Simulation summary

Formula; Space group; Theory; Computed smallest direct gap [eV]
Ba2HfS4; I4/mmm; PBE0@PBE; 2.655